Crystal	Symmetry	Case	Theory	Result	lab value
Si6Ge5C	Cm	-	PBEsol	cell volume per atom 19 Å³ per atom	-
B2 IrAl	Pm-3m	at 2.5 GPa	PET-OMAD-S (machine-learned potential)	cell volume per atom 13 Å³ per atom	-
ordered Ge0.2Si0.8	R3m	+2% biaxial strain in the (10-10) plane, other dimensions held	PBEsol	calculated band gap 0.3 eV	Ge0.2Si0.8 (alloy, amorphous): optical gap = 1.62 eV (film, hydrogenated (a-Si1-xGex:H), glow discharge)
intermetallic Ni3Au2Cd3	Pmmm	+2.25% shear strain between [100] and [001]	PBE	electronic DOS in a window of about ±0.2 eV centered on the Fermi energy 0.421 states/eV per atom; energy difference ΔE with respect to the unstrained lattice 1.614 meV per atom; τ 1.419 GPa	-